Calculated properties

Within HSEsol, Br substituting for N (site 2 of 2) in Al8C3N4 (R-3m) (8.33% Br) is found to have a DOS near E_F (about ±0.4 eV) of 0.029 states/eV per atom.
Within MS0, substitutional germanium on the niobium site in Nb2C (P-3m1, no. 164) (1/18 substitution) is found to have a DOS near E_F (about ±0.4 eV) of 0.382 states/eV per atom.
A neutral Mo vacancy (site 1 of 3) in NbMo3S4Se4 (Pmm2) (24-atom cell) was studied in r2SCAN, where its DOS near E_F (about ±0.4 eV) equals 0.610 states/eV per atom.
Within r2SCAN, a neutral tantalum vacancy in Al2Ir3Ta (P4/mmm, no. 123) (simulation box of 24 atoms) is found to have a DOS near E_F (about ±0.4 eV) of 0.372 states/eV per atom.
Within rev-vdW-DF2, substitutional indium on the aluminum site in Al4Ti2Hf (I4/mmm, no. 139) (1/16 substitution) is found to have a DOS near E_F (about ±0.4 eV) of 0.742 states/eV per atom.
Within mTASK, a neutral tantalum-on-tungsten antisite defect in MoWTa2C4 (P3m1, no. 156) (simulation box of 32 atoms) is found to have a DOS near E_F (about ±0.4 eV) of 0.470 states/eV per atom.
Ti4HfC2N3 (R3m, no. 160) was studied in r2SCAN, where its DOS near E_F (about ±0.4 eV) equals 0.327 states/eV per atom.
Within HSE06+D3(BJ), VTi3Te8 (R-3m, no. 166) is found to have a DOS near E_F (about ±0.4 eV) of 0.235 states/eV per atom.
Zr3S2Te4 (R3, no. 146) was studied in r2SCAN+D3(BJ), where its DOS near E_F (about ±0.4 eV) equals 0.198 states/eV per atom.
Substitutional antimony on the tin site in Sn2AuLa5 (Pbam, no. 55) (dopant: Sb, 12.5%) was studied in PBEsol, where its DOS near E_F (about ±0.4 eV) equals 1.053 states/eV per atom.
Within LDA, a neutral manganese self-interstitial in MnTi2Te6 (P-3m1, no. 164) (simulation box of 36 atoms) is found to have a DOS near E_F (about ±0.4 eV) of 0.665 states/eV per atom, a spin polarisation of the electronic states near the Fermi level of 5.33 %, a total magnetization of the cell of 16.38 μ_B and a maximum site-projected spin moment of 4.058 μ_B.
Within TM, a neutral magnesium vacancy (site 3 of 4) in CuMg7O8 (P4/mmm, no. 123) (simulation box of 32 atoms) (remark: doubtful: a missing or small moment may come from starting with too little spin, or none) is found to have a DOS near E_F (about ±0.4 eV) of 0.205 states/eV per atom.
Ag2Ca3Ge4 (C2/m, no. 12) was studied in GAM (remark: doubtful: the result may owe much to the strain of another method's geometry), where its DOS near E_F (about ±0.4 eV) equals 0.394 states/eV per atom.
Ni3La2MgSb4 (P-4m2, no. 115) was studied in MS-B86bl, where its DOS near E_F (about ±0.4 eV) equals 0.369 states/eV per atom.
Within LDA, antiperovskite Co3MgC (Pm-3m, no. 221) is found to have a DOS near E_F (about ±0.4 eV) of 1.077 states/eV per atom, a spin polarisation of the electronic states near the Fermi level of -23.63 % and a maximum site-projected spin moment of 0.308 μ_B.
Within HSE06, Cr3WHf2 (R-3m, no. 166) is found to have a DOS near E_F (about ±0.4 eV) of 0.425 states/eV per atom, a shear modulus (VRH average) of 79.10 GPa, a Young's modulus (Voigt–Reuss–Hill average) of 211.5 GPa, a stiffness matrix element C11 of 325.9 GPa, a stiffness matrix element C12 of 169.3 GPa and a stiffness matrix element C13 of 149.4 GPa.
GaCdZn (P4/nmm, no. 129) was studied in HSE06, where its DOS near E_F (about ±0.4 eV) equals 0.290 states/eV per atom.
A neutral rhodium-on-indium antisite defect in InRh2P (Pmmn, no. 59) (simulation box of 32 atoms) was studied in PBEsol, where its DOS near E_F (about ±0.4 eV) equals 0.434 states/eV per atom.
Within BEEF-vdW, a neutral Ta-on-Hf antisite in HfTaSe3Te (P3m1) (24-atom cell) is found to have a DOS near E_F (about ±0.4 eV) of 0.450 states/eV per atom.
Within r2SCAN, a neutral Fe-on-Al antisite in Fe2AlGe (P4/mmm) (32-atom cell) (remark: doubtful: the cells may be in different spin or electronic states, so their differences needn't come from the stated change) is found to have a DOS near E_F (about ±0.4 eV) of 0.631 states/eV per atom, a spin polarisation of the electronic states near the Fermi level of -27.57 %, a total magnetization of the cell of 6.413 μ_B and a maximum site-projected spin moment of 2.825 μ_B.
h-Fe3O4 (Cmcm, no. 63) was studied in MS-B86bl, where its DOS near E_F (about ±0.4 eV) equals 0.280 states/eV per atom and its maximum site-projected spin moment equals 3.786 μ_B. When Fe3O4 (Fd-3m) is measured, the ordered moment is 4 μB (powder, for Fe, 298 K, A (tetrahedral) site, room temperature uncertain).
Within LAK, the neutral oxygen interstitial in HfGe (Fm-3m, no. 225) (simulation box of 32 atoms) is found to have a DOS near E_F (about ±0.4 eV) of 0.224 states/eV per atom.
Within r2SCAN+SOC, substitutional tin on the antimony site in ScYSb2 (R-3m, no. 166) (1/14 substitution) is found to have a DOS near E_F (about ±0.4 eV) of 0.193 states/eV per atom.
Within r2SCAN+SOC, In2AuTi (P4/mmm, no. 123) is found to have a DOS near E_F (about ±0.4 eV) of 0.525 states/eV per atom.